Computed values

single N atom on free-standing 1H-WS$_2$ (monolayer), two S vacancies, one per face, at the shortest possible distance
functional: transition-state theory on RPBE-D3(0) on r2SCAN+rVV10 geometries
remark: not checked against measurements; bonds of the sheet break open; only between two bound sites, not for getting free; leaving the opening costs more; rough, by a factor of ten or more; no tunnelling
log10 of the rate of crossing the barrier through the sheet in s⁻¹ (from where it lands, 25 °C): 6.8
log10 of the rate of crossing the barrier through the sheet in s⁻¹ (from where it lands, 400 °C): 10.3

single Se atom on free-standing monolayer 1H-MoS$_2$ with O substituting one S in the top layer
functional: transition-state theory on RPBE-D3(0) on r2SCAN+rVV10 geometries
remark: not checked against measurements; bonds of the sheet break open; new bonds form within the sheet; the atom probably desorbs more easily than it passes; rough, by a factor of ten or more; no tunnelling
log10 of the rate of crossing the barrier through the sheet in s⁻¹ (from where it lands from above, 25 °C): -113.8
log10 of the rate of crossing the barrier through the sheet in s⁻¹ (from where it lands from above, 400 °C): -43.8